Calculated properties

We ran optB86b-vdW on CsMg₄SbTe₃ [No. 4] and found that its mass density is 3.93 g/cc and its energy relative to the most stable decomposition products is 36 meV/atom.

We ran r2SCAN on KNaPtCuSn₂ [No. 14] and found that its mass density is 6.73 g/cc, its atomisation energy per atom is 3.25 eV atom⁻¹ and its N(EF) is 0.342 per eV per atom.

We ran r2SCAN on Zr₄Mn₃Fe₃Ni₂ [No. 166] and found that its mass density is 7.41 g/cc, its energy relative to the most stable decomposition products is 57 meV/atom, its atomisation energy per atom is 4.85 eV atom⁻¹ and its N(EF) is 0.84 per eV per atom.

We ran r2SCAN+rVV10 on ZrW2O8 [P21/m] and found that its mass density is 6.53 g/cc, its energy relative to the most stable decomposition products is 120 meV/atom, its atomisation energy per atom is 6.76 eV atom⁻¹ and its N(EF) is 0.08 per eV per atom. Experiment gives ZrW2O8 (P213) a density of 5.072 g/cm³.

When Tm₆ZnSb₂ [No. 189] is calculated with r2SCAN, the mass density is 9.31 g/cc, the energy relative to the most stable decomposition products is 17 meV/atom and the N(EF) is 0.74 per eV per atom.

We ran r2SCAN on RbHf6Ti9C12O6 [P-31m] and found that its mass density is 6.92 g/cc, its energy relative to the most stable decomposition products is 64 meV/atom, its atomisation energy per atom is 7.23 eV atom⁻¹ and its N(EF) is 0.10 per eV per atom.

When InGeO3 [P-31m] is calculated with r2SCAN, the mass density is 5.35 g/cc, the energy relative to the most stable decomposition products is 84 meV/atom and the atomisation energy per atom is 4.60 eV atom⁻¹.

When Li₄IrPtGa₂ [No. 160] is calculated with r2SCAN, the mass density is 8.62 g/cc, the atomisation energy per atom is 3.67 eV atom⁻¹ and the N(EF) is 0.277 per eV per atom.

We ran r2SCAN on Mg2Ta5C6 [R-3m] and found that its mass density is 10.83 g/cc, its energy relative to the most stable decomposition products is 45 meV/atom, its atomisation energy per atom is 7.32 eV atom⁻¹ and its N(EF) is 0.21 per eV per atom.

When Ti₄Pt₂C₃ [No. 164] is calculated with r2SCAN, the mass density is 9.41 g/cc, the atomisation energy per atom is 6.79 eV atom⁻¹ and the N(EF) is 0.316 per eV per atom.

When Ti₂TaN₃ [No. 194] is calculated with r2SCAN, the mass density is 8.93 g/cc, the energy relative to the most stable decomposition products is 11 meV/atom, the atomisation energy per atom is 7.02 eV atom⁻¹ and the N(EF) is 0.28 per eV per atom.

When Mg₉PdSi₁₀P₂₀ [No. 82] is calculated with r2SCAN, the mass density is 2.48 g/cc, the energy relative to the most stable decomposition products is 25 meV/atom and the atomisation energy per atom is 3.84 eV atom⁻¹.

When Ru₄ZnSi₃ [No. 123] is calculated with r2SCAN, the mass density is 9.20 g/cc, the energy relative to the most stable decomposition products is 7 meV/atom, the atomisation energy per atom is 5.63 eV atom⁻¹ and the N(EF) is 0.44 per eV per atom.

When CaTbScO₄ [No. 62] is calculated with r2SCAN, the mass density is 5.81 g/cc and the energy relative to the most stable decomposition products is 31 meV/atom.

We ran r2SCAN+rVV10 on RaNiC2 [P4/nmm] and found that its mass density is 5.82 g/cc, its energy relative to the most stable decomposition products is 32 meV/atom and its atomisation energy per atom is 5.54 eV atom⁻¹.

We ran r2SCAN+U+rVV10 on Cu(HSO4)2 [P21/c] and found that its mass density is 3.08 g/cc.

When RhZr₂Te₆ [No. 166] is calculated with r2SCAN, the mass density is 6.38 g/cc, the atomisation energy per atom is 4.21 eV atom⁻¹ and the N(EF) is 0.432 per eV per atom.

We ran r2SCAN+rVV10 on Sr₄Ca₃PbS₈ [No. 166] and found that its mass density is 3.80 g/cc, its energy relative to the most stable decomposition products is 22 meV/atom and its atomisation energy per atom is 4.87 eV atom⁻¹.

We ran r2SCAN+rVV10 on Ba5(BO3)3Br [P63] and found that its mass density is 4.81 g/cc, its energy relative to the most stable decomposition products is 83 meV/atom and its atomisation energy per atom is 6.14 eV atom⁻¹.

When LaPd₂Ge [No. 62] is calculated with r2SCAN, the mass density is 8.86 g/cc, the energy relative to the most stable decomposition products is 3 meV/atom, the atomisation energy per atom is 4.92 eV atom⁻¹ and the N(EF) is 0.40 per eV per atom.

We ran r2SCAN+U on Mn2Sb2O7 [Fd-3m] and found that its mass density is 5.89 g/cc and its energy relative to the most stable decomposition products is 33 meV/atom.

When Cu3Mg2SbO6 [P6322] (no spin) is calculated with r2SCAN, the mass density is 5.35 g/cc and the atomisation energy per atom is 4.58 eV atom⁻¹.

We ran r2SCAN on Ba₅In₃HfTa₃O₁₈ [No. 11] and found that its mass density is 7.94 g/cc, its energy relative to the most stable decomposition products is 31 meV/atom and its atomisation energy per atom is 6.29 eV atom⁻¹.

When Y₆Hf₁₂Ga₄N₉ [No. 12] is calculated with r2SCAN, the mass density is 10.10 g/cc, the energy relative to the most stable decomposition products is 22 meV/atom, the atomisation energy per atom is 6.37 eV atom⁻¹ and the N(EF) is 0.38 per eV per atom.

When Cs₆RhPd₂₃Te₁₂ [No. 8] is calculated with r2SCAN, the mass density is 7.61 g/cc, the energy relative to the most stable decomposition products is 35 meV/atom and the N(EF) is 0.52 per eV per atom.

We ran r2SCAN on NaNbS₆ [No. 63] and found that its mass density is 2.71 g/cc, its energy relative to the most stable decomposition products is 197 meV/atom and its atomisation energy per atom is 3.73 eV atom⁻¹.

We ran r2SCAN on Fe2ReIn [Cmcm] and found that its mass density is 10.71 g/cc, its energy relative to the most stable decomposition products is 48 meV/atom, its atomisation energy per atom is 4.77 eV atom⁻¹ and its N(EF) is 0.55 per eV per atom.

We ran r2SCAN on actinium(III) oxide (Ac₂O₃) [No. 122] and found that its mass density is 8.01 g/cc, its energy relative to the most stable decomposition products is 80 meV/atom and its atomisation energy per atom is 6.63 eV atom⁻¹. When Ac2O3 (hexagonal La2O3 type, P-3m1) is measured, the density is 9.19 g/cm³ (X-ray diffraction).

We ran r2SCAN+U+rVV10 on PbFe7(SO4)8(OH)7·H2O [P1] and found that its mass density is 3.60 g/cc and its energy relative to the most stable decomposition products is 23 meV/atom.

When Ta₂NbB₆ [No. 166] is calculated with r2SCAN, the mass density is 10.01 g/cc, the energy relative to the most stable decomposition products is 25 meV/atom, the atomisation energy per atom is 7.34 eV atom⁻¹ and the N(EF) is 0.21 per eV per atom.

We ran r2SCAN+rVV10 on BaCHF₂ [No. 147] and found that its mass density is 4.35 g/cc, its energy relative to the most stable decomposition products is 38 meV/atom and its atomisation energy per atom is 5.37 eV atom⁻¹.

When Co₂Ni₂Ga₃ [No. 146] is calculated with r2SCAN, the mass density is 8.95 g/cc, the energy relative to the most stable decomposition products is 50 meV/atom, the atomisation energy per atom is 4.15 eV atom⁻¹ and the N(EF) is 0.39 per eV per atom.